DFT results

GaSb(110) clean surface, neutral Bi atom on Sb's site, slab model with a 1.58 nm² lateral cell by HSE06-D3(BJ)//r²SCAN+rVV10 (remark: r2SCAN+rVV10 missed its lab check) => surface segregation energy from the 6th atomic layer, negative if favorable -0.30 eV, segregation energy, 6th atomic layer → 2nd atomic layer (negative = favourable) -0.02 eV, segregation energy, 6th atomic layer → 3rd atomic layer (negative = favourable) -0.03 eV, energy of the atom in the fourth layer relative to the sixth layer -0.01 eV
GaSb(110) clean surface, neutral P atom on Sb's site, slab model with a 1.58 nm² lateral cell by HSE06-D3(BJ)//r²SCAN+rVV10 (remark: r2SCAN+rVV10 missed its lab check) => surface segregation energy from the 6th atomic layer, negative if favorable 0.08 eV, segregation energy, 6th atomic layer → 2nd atomic layer (negative = favourable) -0.12 eV, segregation energy, 6th atomic layer → 3rd atomic layer (negative = favourable) 0.04 eV, energy of the atom in the fourth layer relative to the sixth layer -0.01 eV
InAs(110) clean surface, neutral Zn atom on In's site, slab model with a 1.57 nm² lateral cell by r²SCAN+rVV10 (remark: this method missed its lab check) => surface segregation energy from the 6th atomic layer, negative if favorable -0.06 eV, segregation energy, 6th atomic layer → 2nd atomic layer (negative = favourable) 0.10 eV, segregation energy, 6th atomic layer → 3rd atomic layer (negative = favourable) 0.00 eV, energy of the atom in the fourth layer relative to the sixth layer -0.01 eV
GaSb(110) clean surface, neutral Si atom on Sb's site, slab model with a 1.58 nm² lateral cell by rev-vdW-DF2//r²SCAN+rVV10 (remark: r2SCAN+rVV10 missed its lab check) => surface segregation energy from the 6th atomic layer, negative if favorable 0.72 eV, segregation energy, 6th atomic layer → 2nd atomic layer (negative = favourable) 0.07 eV, segregation energy, 6th atomic layer → 3rd atomic layer (negative = favourable) 0.08 eV, energy of the atom in the fourth layer relative to the sixth layer 0.00 eV
clean InP(110), neutral Al atom on In's site, 1.47 nm² cell by r²SCAN+rVV10 (remark: this method missed its lab check) => surface segregation energy from the 6th atomic layer, negative if favorable 0.28 eV, segregation energy, 6th atomic layer → 2nd atomic layer (negative = favourable) -0.03 eV, segregation energy, 6th atomic layer → 3rd atomic layer (negative = favourable) 0.00 eV, energy of the atom in the fourth layer relative to the sixth layer -0.01 eV
Cl-terminated Ge(110), neutral Te atom on Ge's site, slab model with a 1.36 nm² lateral cell by HSE06-D3(BJ)//r²SCAN+rVV10 (remark: r2SCAN+rVV10 missed its lab check; includes the strain of a crowded layer) => surface segregation energy from the 6th atomic layer, negative if favorable -1.83 eV, segregation energy, 6th atomic layer → 3rd atomic layer (negative = favourable) -0.61 eV, energy of the atom in the fourth layer relative to the sixth layer -0.12 eV